NH2NH(ads) on Ir(111) precovered with cyclopentadienyl (Cp) groups at 1.9 per nm², cell cross-section 1.61 nm^2 by rev-vdW-DF2 (remark: this method missed its lab check on clean surfaces; the layer has a lower arrangement that the search missed) => formation energy relative to NH3(g) and H2(g) 0.80 eV
clean β-Ga2O3(010), reaction GaCl3* + CO(g) → GaCl3(CO)* at a top Ga atom (originally bonded to 3 O), 1.37 nm^2 surface supercell by ωB97M-V//r2SCAN+rVV10 (remark: not checked against measurements; a state may be metastable; the surface is metastable, as it has a lower form) => ligand uptake energy (negative = exothermic) 0.23 eV
amorphous GaZnO_x (Ga/Zn = 2/1), Zn atom (bonded to 3 O at 1.83 to 1.90 Å), sample 6, generated by quenching, no defect introduced by HSE06 on r2SCAN geometries (remark: such values missed their lab check; a learned potential made the glass) => ⁶⁷Zn quadrupole coupling C_Q (eQV_zz/h) 60.7 MHz
oxygen interstitial close to the amorphous ZrO2/amorphous Al2O3 interface, layer: amorphous Al2O3, distance from interface 1: 5.5 Å, bonded atoms: 2 Al + 1 O (charge 0), 4 Al (charge -2) by r2SCAN (remark: one site in one model; includes a wider rearrangement of the stack; not converged with the cell's size; the same calculation in HSE06 missed its lab check) => effective correlation energy U_eff at charge state -1 0.30 eV
amorphous InGaZnO_x (In/Ga/Zn molar ratio 2/1/3), Zn atom (bonded to 4 O; 3.13 Å from the defect) at an O vacancy holding one H (charge -1; as H on metal; the missing O was bonded to 2 In and 1 Ga; nearest metals Ga at 2.0 Å, In at 2.4 Å, In at 2.4 Å, Zn at 3.1 Å and Ga at 3.1 Å) by r2SCAN (remark: such values missed their lab check; a learned potential made the glass; it may ionize in a larger cell; metals trap two of the electrons, and in HSE06 such forms are almost never as stable as charge +1; includes a lasting rearrangement of the glass) => ⁶⁷Zn quadrupole coupling C_Q (eQV_zz/h) 25.8 MHz, asymmetry parameter η of the electric field gradient tensor 0.77
Ag [Fm-3m], Ta on Ag's site at the 1/2⟨110⟩ edge dislocation, Burgers vector 1/2⟨110⟩, line along ⟨112⟩, glide plane (111), one defect per 9.9 Å of line by PBEsol => distance between Ta and its closest neighboring atom in the bulk 2.85 Å, Löwdin atomic charge on Ta (bulk) -0.30 e
amorphous InGaZnO_x (In/Ga/Zn molar ratio 10/1/1), In atom (bonded to 6 O; 3.71 Å from the defect) at interstitial H (charge -1; as H on metal; nearest metals In at 1.8 Å, Ga at 2.3 Å, In at 2.9 Å, In at 2.9 Å and In at 3.7 Å) by LAK on r2SCAN geometries (remark: such values missed their lab check, which had only other elements; a learned potential made the glass; usually not the lowest form at this charge) => QCC C_Q for In-115 384 MHz
a free-standing (100) film of 8 cation layers cut from rock salt (Fm-3m) GaN, 2×2 cell, with 3 H2O taken up on each face per 36 Å² cell by r2SCAN on r2SCAN+rVV10 geometries (remark: not checked against measurements) => parent bulk energy referenced to wurtzite (P63mc) 929.5 meV per cation
a Ga vacancy near the interface of SiO2 on GaN(1-100), 6.3 Å into the GaN from interface 1, at a site bonded to 4 N, Fermi level at the VBM of GaN, against α-Ga by HISS (remark: one site in one model; a hybrid's energy for a metal is a doubtful reference; not checked against measurements) => formation energy of the defect with charge q = 0 8.11 eV, formation energy of the defect with charge q = -1 9.83 eV, formation energy of the defect with charge q = -2 12.15 eV, formation energy of the defect with charge q = -3 14.98 eV
Si, pair made of C on a lattice site and a Na interstitial, overall spin moment 0 μB when the defect charge is +1, 1 μB when it is 0 by HISS (remark: one charge is never the lowest (negative U); the pair isn't bound at some charges; one vibration describes it poorly; from an extrapolated curve; such values missed their lab check) => Huang–Rhys factor S for relaxation in charge state 0 from the geometry of charge state +1 35
clean GaAs(110), recoil ejection of As from the surface, 50° off-normal (outward) kick at a random open azimuth on the outermost As atom, 3-fold As-Ga bonded to the surface, 1.35 nm² surface cell at 0 K by r2SCAN (remark: on a coarse k-mesh that may miss the band edges) => calculated slab band gap before the recoil 1.73 eV
hydroxylated m-HfO2(-111) with 2.3 terminal and 2.3 bridging OH groups per nm², band of the O-H stretch of hydrogen-bonded OH bonded to two Hf (3 modes per cell) at the reacting site before the step O-H* + TiCl4 → O-TiCl3* + HCl, supercell cross-section 1.3 nm² by r2SCAN+rVV10 => average interatomic distance in the bonds that stretch 0.997 Å, longitudinal Cartesian force constant between the bonded atoms 34.0 eV/Å², hydrogen-bonding distance r(H···O) 1.73 Å
otherwise H-covered 4H-SiC(0001), reaction H(g) + Cl* → HCl(g) (abstraction by a radical) at a surface Si atom, a neighbouring Si bears H, 0.98 nm² cell by transition-state theory on HSE06-D3(BJ)//r2SCAN+rVV10 (remark: r2SCAN+rVV10 missed its lab check on barriers) => log10 of the gas-surface reaction rate in s⁻¹ per free site at a reactant gas pressure of 1 Torr and 1100 °C 3.4, log10 of the gas-surface reaction rate in s⁻¹ per free site at a reactant gas pressure of 1 Torr and 1350 °C 3.7, log10 of the gas-surface reaction rate in s⁻¹ per free site at a reactant gas pressure of 1 Torr and 1600 °C 4.0
amorphous In-Zn oxide (In:Zn = 2:1), O atom (bonded to 3 In and 1 Zn; 3.26 Å from the defect) at an O vacancy holding one H (charge +1; as H on metal; the missing O was bonded to 3 In; nearest metals In at 2.0 Å, In at 2.3 Å, In at 3.4 Å, In at 3.6 Å and In at 3.8 Å) by r2SCAN (remark: not checked against measurements; a learned potential made the glass; without the cell's charged background, about 0.2 eV higher per unit of positive charge; with the core hole its sign may differ) => initial-state O 1s core-level binding energy shift relative to the O average in the defect-free film -0.23 eV, defect-induced initial-state shift in the O 1s binding energy of the same atom 0.02 eV
bixbyite In2O3 [Ia-3, cubic], pair made of Mg incorporated on the In sublattice and N incorporated on the O sublattice, charge +1, spin 1/2, on the In site with 6 O at a mean 2.19 Å, about C1 symmetry, nucleus: In with 5 O at 2.16 to 2.20 Å and 1 N at 2.27 Å, 2.27 Å from the atom with the most spin by r2SCAN on HSE06 geometries (remark: the isotropic part lacks core polarization) => A_iso(¹¹⁵In) -135 MHz, ¹¹⁵In dipolar hyperfine coupling T (A∥ = A_iso + 2T) 3.12 MHz
amorphous InGaZnO_x (In/Ga/Zn molar ratio 3/1/2), O atom (bonded to 2 In and 2 Zn; 3.47 Å from the defect) at an O vacancy with one H 2.1 Å away (charge -1; as H on metal; the missing O was bonded to 3 In; the metals nearest to the vacant site are In at 1.8 Å, In at 2.1 Å, In at 2.5 Å, In at 3.7 Å and In at 3.7 Å) by LAK on r2SCAN geometries (remark: such values missed their lab check; a learned potential made the glass; the structure isn't a minimum in HSE06; it may ionize in a larger cell; metals trap two of the electrons, and in HSE06 such forms are almost never as stable as charge +1) => electric quadrupole coupling constant C_Q of the O-17 nucleus -1.51 MHz
Al1 N1, Co incorporated on the Al sublattice, charge +1, spin 5/2, about C3v symmetry, nucleus: Al with 4 N at 1.89 Å, 4.99 Å from the atom with the most spin by DD-PBE0 on HSE06 geometries (remark: the isotropic part lacks core polarization) => ²⁷Al Fermi contact coupling A_iso 0.20 MHz, axial part b of the aluminum-27 hyperfine interaction (A∥ = A_iso + 2b) 0.16 MHz
cleavage of the Zn–O bond in the Zn(OH)(H2O)2–OZn(OH)(H2O)2 cluster (a model of In, Ga, Zn or Sn oxide, e.g. IGZO or ITO) by aqueous H2PO4⁻, 1 M etchant, 3 extra explicit solvent waters, competing path to the lowest found, bond from metal to incoming group forms first by ωB97M-V/C-PCM//B3LYP-D4 (remark: this method missed its lab check; the metal has fewer neighbors than in many solids, so may react far more easily than its film; the metal may hold too few waters; ωB97M-V's barriers on metals are below measured ones; forms with a further bridge, which can be much lower, were left out) => Δ‡G at 25 °C (greatest increase from the reactants or any preceding local minimum) 33.9 kJ mol⁻¹
rutile SnO2 [P42/mnm], Ta on Sn's site next to a vacancy of Sn, in its lowest form at each charge by r2SCAN (remark: not checked against measurements) => charge-state -2 relaxation volume, Fermi level pinned to the valence band edge 5.7 Å^3, relaxation volume for q = -2, EF at the CBM -11.5 Å^3
polar Pca2_1 Hf0.5Zr0.5O2(111) slab between the (0001) faces of two ruthenium electrodes shorted together, 6 cation planes thick, ordered alloy, hcp Ru strained to fit the film, abrupt single-domain model, polarization counted from cubic fluorite, with Mo in place of the metal of the electrode's first plane at its top interface, at the bottom electrode by TASK on r2SCAN+rVV10 geometries (remark: the same calculation in r2SCAN+rVV10 missed its lab check; includes any change in the interface's bonding) => n-type SBH difference between polarization states (away from minus toward the electrode) -0.30 eV
Br-doped ZnTe (F-43m, 5.6×10²⁰ cm⁻³, 3.12% of Te sites substituted), ordered neutral dopants, r2SCAN+rVV10 lattice parameters of the pristine host, spin-orbit coupling neglected by LAK on r2SCAN geometries (remark: not checked against measurements) => EF − EC (rigid-band approximation, undoped host at the same electron concentration) 0.483 eV, density of states at the Fermi energy for a rigid-band model of the pristine host with equal electron density 4.2e+21 per eV per cm³
uncovered (110) surface of GeO2 with the rutile structure, ordered monolayer of the phosphonic acid C6H7O3P (R-PO(OH)2 → RPO3H* + H*, R = phenyl, H* on a surface anion) by rev-vdW-DF2 (remark: this kind of calculation missed its lab check; sensitive to the slab's thickness; at one density or more, not every molecule is bonded to the surface; at one density or more, protons moved, so the layer isn't quite the equation's product; at one density or more, a proton has passed between the heads, so the equation gives their average form) => most stable coverage by energy per molecule (among 2.8, 3.74 and 4.2) 2.80 molecules/nm²
Ge(100)-(2×1) with 0.5 ML OH and 0.5 ML H (one of each on every dimer, OH all on one side of the row), band of the C-C stretch of CH3 bonded to C (mixed with the N-C stretch of CH3 bonded to N; N-C stretch of CH2 bonded to C and N; the 2nd highest in wavenumber of 3 such; one mode per cell) at the reacting site after the step O-H* + Hf(NEtMe)4 → O-Hf(NEtMe)3* + HNEtMe, supercell cross-section 1.3 nm² by rev-vdW-DF2 (remark: not checked against measurements; the product may have lower forms) => absolute IR intensity A per cell (E-field perpendicular to the surface) 4.9 km/mol
m-ZrO2, Ni interstitial, q = +2, without scattering by free carriers, defect density 1e20 cm^-3, a < b < c setting by PBEsol (partly with r2SCAN force constants) + T-matrix and Boltzmann transport (remark: the same calculation in r2SCAN missed its lab check on dopants that give free carriers; the defect's scattering is probably a little low; the host's anharmonic force constants fit less well than usual) => κL along a at 300 K 9.16 W/m·K, κph (∥ b, T = 300 K) 10.9 W/m·K, lattice thermal conductivity perpendicular to the ab plane at 300 K 8.13 W/m·K
tetragonal Al2 Cu1 [I4/mcm, tetragonal], random distribution of Nb on the Al sublattice, defect-to-lattice-site ratio 6.2:100, corresponding to 9% of the aluminum positions by r2SCAN on PBEsol geometries => N(EF) 0.35 states/(eV atom)
missing indium atom near the interface of In0.5Ga0.5As coherently grown on InP(001), 2.2 Å from the interface 1 plane, in In0.5Ga0.5As, coordinated to 4 As by HISS (remark: one site in one model; the defect moves or rebonds away from this site; not converged with the cell's size; a broken-symmetry spin state; the same calculation in HSE06 missed its lab check) => effective correlation energy U_eff at charge state 0 -0.34 eV, effective correlation energy U_eff at charge state -1 0.03 eV
gaseous RhH(CH2CHCH2)(SH)(CO) by ωB97X-D3(BJ) => dipole moment μ 3.81 D
amorphous In-Ga-Zn oxide (In:Ga:Zn = 1:2:1), O atom (bonded to 2 Ga and 1 Zn; 2.91 Å from the defect) at an O vacancy holding one H (charge -1; as H on metal; the missing O was bonded to 2 In and 1 Ga; nearest metals Zn at 1.6 Å, Ga at 1.7 Å, In at 2.3 Å, In at 2.5 Å and In at 3.7 Å) by LAK on r2SCAN geometries (remark: such values missed their lab check; a learned potential made the glass; metals trap two of the electrons, and in HSE06 such forms are almost never as stable as charge +1) => electric quadrupole coupling constant C_Q of the O-17 nucleus -4.90 MHz
CH2CH2OH adsorbed on Ru(0001) precovered with 2.5 acac per nm², 1.59 nm² cell, acac: acetylacetonate by r2SCAN+rVV10//rev-vdW-DF2 (remark: the same calculation in rev-vdW-DF2 missed its lab check on clean surfaces; the clean surface's cell may differ in width) => ΔE_ads relative to the clean surface (positive = weaker adsorption) 0.63 eV
reaction NiCp(NO)* → Ni(NO)* + (Cp)* on Ni-terminated δ-Ni2Si(100) (axes b < a < c) precovered with 13.4 Si per nm², cell cross-section 1.05 nm^2 by harmonic transition-state theory on optB88-vdW//rev-vdW-DF2 (remark: the same calculation in rev-vdW-DF2 missed its lab check on clean surfaces' barriers; an adsorbed state may be short-lived; the barrier may be too high, as the path starts above the reactants' lowest state; the surface itself rearranges; DFT didn't follow the whole path; may be too fast, as any rise to the separated fragments isn't counted) => lg(k_fwd/s⁻¹) at 200 °C -3.3, lg(k_fwd/s⁻¹) at 300 °C -0.4, lg(k_fwd/s⁻¹) at 400 °C 1.6
α-cristobalite SiO2(101) with 4.9 single silanols per nm², band of the bend of OH bonded to Si (mixed with the Si-O stretch of OH bonded to Si; the higher in wavenumber of 2 such; one mode per cell) at the reacting site before the step O-HfCl3* + HCOOH → O-HfCl2(O2CH)* + HCl (earlier: HfCl4 binds at O-H and loses Cl as HCl), 1.6 nm² cell by PBEsol (remark: such values missed their lab check in r2SCAN+rVV10) => harmonic vibrational frequency 906 cm-1
Ta(HF)(NH)* → Ta(NH)* + HF* on TaN(10-11) (ε phase, N-term.) by rev-vdW-DF2 (remark: freeing the products takes more than this barrier; a reactant or product has no intact minimum; further bonds break past the saddle) => length of the breaking Ta-F bond in the transition state 4.63 Å, imaginary frequency of the transition state (magnitude, rigid slab) 25 cm-1, net charge on the adsorbate at the saddle point (Bader partitioning) -0.32 e, ZPVE correction to the forward barrier height 0.01 eV